Calculated properties

PBEsol predicts that a (100)-oriented surface of ScCeSb (No. 139) (8.8 Å thin film) (remark: doubtful) has a DOS within ~0.2 eV of EF of 3.506 states/eV per atom, a spin polarisation near the Fermi level of 64.39 % and a maximum local spin moment of 1.296 μB.

MS-PBEl gives a (100)-oriented surface of TiSiC2 (No. 115) (14.3 Å thin film) an electron affinity (EA) of 3.54 eV.

PBEsol gives phosphorus at the nitrogen position (P_N) (site 1 of 3) in Hf6CN5 (No. 148) (1-in-20 replacement) a DOS within ~0.4 eV of EF of 0.234 states/eV per atom.

r2SCAN predicts that a (101)-oriented surface of CaBa8 (No. 139) (11.2 Å thin film) has a work function Φ of 2.20 eV.

r2SCAN+rVV10 gives a (11-20)-oriented surface of PdSrF6 (No. 166) (10.9 Å thin film) a calculated energy band gap of 2.15 eV.

r2SCAN+rVV10 gives the (100) surface of Ni5Ga2Sb (I4/mmm) (7.5 Å film) (remark: doubtful: the average over energy may be far from the value at the Fermi level itself, and can even change the other way) a DOS within ~0.2 eV of EF of 0.593 states/eV per atom.

HSE06 predicts that a (100)-oriented surface of InNiMg (No. 62) (17.0 Å thin film) has a DOS within ~0.2 eV of EF of 0.430 states/eV per atom.

r2SCAN+D3(BJ)-ATM predicts that Pt5Sc2Ge (No. 55) has a DOS within ~0.4 eV of EF of 0.549 states/eV per atom.

r2SCAN+D3(BJ) predicts that vanadium at the molybdenum position in MoInO4F (No. 12) (1-in-4 replacement) (remark: doubtful: it relaxed to a cell whose proportions differ from the given one's by over 8%) has a net μ_spin per cell of 1 μB and a maximum local spin moment of 0.490 μB.

PBEsol predicts that zinc at the aluminum position (Zn_Al) (next to 2 As and 2 P) in Al4Ga3P2As5 (No. 119) (1-in-8 replacement) has a calculated maximum gap around the Fermi energy of 0.982 eV and a calculated energy of the lowest unoccupied state relative to the highest occupied state of 0.000 eV.

HSE06 gives a neutral vacancy on the magnesium sublattice (V_Mg) (next to 2 Hf and 10 Mg) in HfMg14Ca (No. 187) (supercell size: 32 atoms, reference: pure elements) (remark: doubtful: it includes the strain energy of another functional's geometry) an E_f of 1.49 eV.

PBEsol predicts that GeSi3C3Sn (No. 1) has a DOS within ~0.4 eV of EF of 0.175 states/eV per atom.

vdW-DF2 predicts that Rb2Co2NiS4 (Fmmm) has a maximum local spin moment of 0.896 μB.

r2SCAN+D3(BJ) predicts that cadmium at the zinc position (Cd_Zn) in stannite InZn2CuS4 (No. 121) (with 6.25% cadmium) has a calculated maximum gap around the Fermi energy of 1.217 eV and a calculated energy of the lowest unoccupied state relative to the highest occupied state of 1.217 eV.

HISS+SOC gives a (110)-oriented surface of W3Nb2Ta (No. 123) (9.1 Å thin film) a work function Φ of 4.90 eV.

SevenNet-l3i5 (machine-learned potential) gives HfZr3O8 (I-42m) a V/N of 11.6 A^3/atom.